r2SCAN+rVV10 predicts that the band of the Si-H stretch of SiH bonded to three Si (one mode per cell) at the reacting site before the step SbH3(g) → SbH2* + H* (at two bonded surface atoms (bare Si and bare Si)) on otherwise H-terminated Si(110) (lateral cell size 1.3 nm²) has a harmonic normal-mode frequency of 2157 cm-1, a fundamental frequency in the Morse oscillator model of 2077 cm-1 and a harmonic wavenumber with deuterium substituted for hydrogen of 1551 cm-1.
PBEsol predicts that the band of the antisymmetric Hf-O stretch of OH bonded to Hf (one mode per cell) at the reacting site before the step Hf-O-H* + SiH3(NiPr2) → Hf-O-SiH3* + HNiPr2 (earlier: HfCl4 binds at O-H and loses Cl as HCl, then H2O replaces the grafted group's Cl with OH, releasing HCl (three times)) on α-cristobalite SiO₂(101) slab bearing 4.9 single silanols (≡Si-OH) per square nanometer of surface (lateral cell size 1.6 nm²) (remark: such values missed their lab check in r2SCAN+rVV10; less sure, as it couples to atoms that were held) has a harmonic normal-mode frequency of 530 cm-1.
r2SCAN predicts that the H-As pair (Hᵢ–As_N) in alpha-GaN (charge +1, Cs symmetry, local vibrational mode: the 3rd highest of 4, a bend or wag of H across its bond to N) has a mode frequency (harmonic) of 798 cm-1 and a harmonic mode frequency ω (72-site supercell, Brillouin zone sampled at one point) of 788 cm-1.
PBEsol gives the band of the antisymmetric N-H stretch of weakly hydrogen-bonded NH2 bonded to Si (7 modes per cell) at the reacting site before the step N-H* + MoF6 → N-MoF5* + HF on β-Si₃N₄(0001) surface terminated with 6.0 NH₂ and 6.0 NH per nm² (lateral cell size 1.5 nm²) (remark: such values missed their lab check in r2SCAN+rVV10) an intensity-weighted band centre (harmonic) of 3509 cm-1.
r2SCAN predicts that B on Al's site next to interstitial H in wurtzite AlN (P63mc) (charge +1, Cs symmetry, local vibrational mode: the 3rd highest of 3) has a mode frequency (harmonic) of 964 cm-1, a harmonic frequency with the defect's H replaced by D of 956 cm-1 and a harmonic local-mode frequency with boron-10 substituted for the defect's boron-11 atom of 991 cm-1.
rev-vdW-DF2 predicts that the band of the skeletal bend at Mo bonded to five F and three Ru (mixed with the skeletal bend at Ru bonded to F and 9 Ru; Ru-F stretch of F bonded to Mo and Ru; 5 modes per cell) at the reacting site after the step MoF6 → MoF5* + F* on pristine Ru(0001) slab (lateral cell size 1.0 nm²) (remark: such values missed their lab check in r2SCAN+rVV10; the product may have lower forms) has an intensity-weighted band centre (harmonic) of 344 cm-1.
PBEsol at r2SCAN's lattice predicts that the Hf-C pair (Hf_Al–C_O) in sapphire (Al₂O₃) (charge -1, C1 symmetry, local vibrational mode: the highest of 2) (remark: its lab check passed, but had no case like this) has a mode frequency (harmonic) of 1040 cm-1.
rev-vdW-DF2 gives the band of the O-H stretch of hydrogen-bonded OH bonded to two Hf (the higher in wavenumber of 2 such; one mode per cell) at the reacting site after the step O-H* + HfI4 → O-HfI3* + HI on hydroxylated monoclinic HfO2(-111), with 2.3 terminal OH and 2.3 bridging OH per nm² (1.3 nm² cell) (remark: such values missed their lab check in r2SCAN+rVV10; the product may have lower forms) a harmonic normal-mode frequency of 3375 cm-1.
r2SCAN+rVV10 gives the band of the symmetric Hf-N stretch of N bonded to two C and Hf (mixed with the rock of CH3 bonded to N; one mode per cell) at the reacting site after the step Ge-H* + Hf(NMe2)4 → Ge-Hf(NMe2)3* + HNMe2 on dimerized Ge(100) slab (2×1 reconstruction, one terminal H per dimer atom) (lateral cell size 1.3 nm²) (remark: the product may have lower forms) a harmonic normal-mode frequency of 541 cm-1 and a harmonic wavenumber with deuterium substituted for hydrogen of 480 cm-1.
ωB97X-D3(BJ) predicts that gaseous GeOBr⁻ (singlet, anion of: bromooxogermanium) has a harm. freq. (mode 1/3, ascending) of 141 cm-1, a harm. freq. (mode 2/3, ascending) of 213 cm-1 and a harm. freq. (mode 3/3, ascending) of 948 cm-1.
r2SCAN predicts that interstitial C next to interstitial O in 4H-SiC (P63mc) (4H polytype, charge 0, C1 symmetry, local vibrational mode: the 2nd highest of 6) has a mode frequency (harmonic) of 1078 cm-1, a harmonic wavenumber ν̃ with the defect's carbon-12 atom replaced by carbon-13 of 1069 cm-1, an ω_harm (¹⁶O→¹⁸O at defect O) of 1069 cm-1 and a harmonic frequency with ¹³C replacing one ¹²C atom 1.48 Å from the defect's O of 1062 cm-1.
PBEsol at r2SCAN's lattice predicts that the Na-N pair (Na_Mg–N_O) in periclase (MgO) (charge +3, C1 symmetry, local vibrational mode: the 3rd highest of 3, mainly a stretch of Mg-N) (remark: its lab check passed, but had no case like this; may lie within the host's longitudinal optical band) has a mode frequency (harmonic) of 716 cm-1.